DFT results

O2 as a molecular interstitial in an amorphous oxide with cation composition Ga:Zn = 1:2, at a site beside a void where it rests at charge 0 as a triplet O2 molecule, with O bonded to no metal, and O bonded to no metal
functional: DD-PBE0
remark: a learned potential made the glass; not checked against measurements, and a related check on crystals missed; one site in one model
(0/2−) charge transition level below the CBM: 1.12 eV

V_O defect in amorphous InGaZnO4, mean over sites
functional: r2SCAN
remark: a learned potential made the glass; not checked against measurements; the RPA puts such levels lower in energy; some of its traps are shallow in r2SCAN, and may ionise in a larger cell
(2+/0) charge transition level below the CBM: -0.33 eV
EC − ε(+2/0) after any downhill hop in each charge state: -0.45 eV
(+2/0) level depth below EC, both charge states fixed at one site: -0.19 eV

substitutional nitrogen impurity (N_O) in amorphous In-Ga-Zn-O of composition In:Ga:Zn = 5:1:6, at an O site originally bonded to In at 1.99 Å, In at 2.19 Å, In at 2.20 Å, In at 2.24 Å
functional: DD-PBE0
remark: a learned potential made the glass; not checked against measurements, and a related check on crystals missed; a single hole may be bound too weakly; one site in one model
(+/0) charge transition level below the CBM: 0.87 eV
(0/−) charge transition level below the CBM: 1.76 eV
(+/0) charge transition level above the VBM: 1.95 eV
(0/−) charge transition level above the VBM: 1.06 eV

substitutional fluorine impurity (F_O) in amorphous In-Ga-Zn-O of composition In:Ga:Zn = 1:4:1, at an O site originally bonded to Ga at 1.81 Å, Ga at 1.93 Å, Ga at 1.94 Å
functional: r2SCAN
remark: a learned potential made the glass; not checked against measurements; one site in one model; the ion has left its site, so it's more like an interstitial near a neutral vacancy
(+/−) charge transition level below the CBM: -0.73 eV